Simulation summary

orthorhombic NiMn$_2$O$_4$ (space group No. 43) was studied in r2SCAN+U, where its mean Bader basin volume (Ni) equals 10.9 Å³, its mean Bader basin volume (Mn) equals 7.9 Å³ and its mean Bader basin volume (O) equals 12.2 Å³.

tetragonal CaCu$_2$BS$_4$ (space group No. 121) was studied in r2SCAN, where its shear modulus equals 34.9 GPa, its Young's modulus equals 91.6 GPa, its Poisson ratio equals 0.31, its density equals 3.82 g/cm³, its hydrostatic bulk modulus equals 74.3 GPa and its universal anisotropy index equals 0.92.

Within r2SCAN+U, Ca2NiTeO6 (space group P21/c) is found to have a mean Bader charge (Ca) of 1.61 e, a mean Bader charge (Ni) of 1.39 e, a mean Bader charge (Te) of 3.41 e and a mean Bader charge (O) of -1.34 e.

Within r2SCAN, monoclinic TlCdO(PO$_4$) (space group No. 15) is found to have a field gradient Vzz (Tl) of -49.4 ×10²¹ V/m², a field gradient's asymmetry (Tl) of 0.13, a field gradient Vzz (Cd) of -19.5 ×10²¹ V/m², a field gradient's asymmetry (Cd) of 0.62, a field gradient Vzz (P) of 1.04 ×10²¹ V/m² and a field gradient's asymmetry (P) of 0.17.

Within r2SCAN, tetragonal BaAuZn$_2$Ga (space group No. 107) is found to have a bulk modulus of 60 GPa.

Within r2SCAN+rVV10 shifted to the HSE06 gap, monoclinic Cs$_4$AcO$_4$ (space group No. 12) is found to have a refractive index at long wavelengths of 2.88, an electronic permittivity of 8.32, a birefringence at long wavelengths of 2.213, a birefringence at 589 nm of 1.304, an onset of direct absorption at 1 per μm of 1.00 eV and a calculated onset above band gap of 0.03 eV.

Within r2SCAN, orthorhombic Mg$_2$PuOsO$_8$ (space group No. 65) is found to have an electron effective mass of 2.80 electron masses.

Y6RhTe2 (space group P-62m) was studied in r2SCAN+rVV10, where its field gradient Vzz (Rh) equals 11.6 ×10²¹ V/m², its field gradient's asymmetry (Rh) equals 0.00, its field gradient Vzz (Te) equals -8.65 ×10²¹ V/m² and its field gradient's asymmetry (Te) equals 0.00.

Mg8IrGe2 (space group C2/m) was studied in r2SCAN, where its unscreened plasma energy of free electrons equals 3.09 eV, its least unscreened plasma energy over polarisations equals 2.08 eV, its lowest plasmon equals 13.42 eV, its sunlight absorbed by an opaque piece equals 43 %, its daylight through a 10 nm film equals 14 % and its width of hyperbolic range equals 0.00 eV.

Within HSE06, cubic RaHfS$_3$ (space group No. 221) is found to have a calculated band gap of 1.5 eV.

rhombohedral SrCa$_2$Ag$_9$ (space group No. 166) was studied in r2SCAN, where its interband ε2 (0.5 eV) equals 122, its interband ε2 (0.75 eV) equals 63, its interband ε2 (1 eV) equals 30, its interband ε2 (1.25 eV) equals 18, its interband ε2 (1.5 eV) equals 9.7 and its interband ε2 (2 eV) equals 4.5.

Within r2SCAN, cubic ScZrRuIr (space group No. 216) is found to have a bulk modulus of 187 GPa.

TlAgCd2Cl8 (space group P2/m) was studied in r2SCAN+rVV10, where its electron mass (at 6° from [10−1]) equals 0.54 m_e, its electron mass (along b) equals 0.71 m_e and its electron mass (at 9° from [101]) equals 0.79 m_e.

tetragonal Ti$_8$NiAu$_3$ (space group No. 123) was studied in r2SCAN, where its field gradient Vzz (Ni) equals -2.02 ×10²¹ V/m², its field gradient's asymmetry (Ni) equals 0.00, its quadrupole coupling size (Ni) equals 7.91 MHz and its highest NQR line (Ni) equals 3.95 MHz.

KCaVBr6 (space group C2/c) was studied in r2SCAN+U+rVV10, where its formation energy equals -1.7 eV per atom.

Within r2SCAN+rVV10, tetragonal SrZrBi (space group No. 129) is found to have a states at Fermi level with spin-orbit coupling of 0.33 per eV per atom.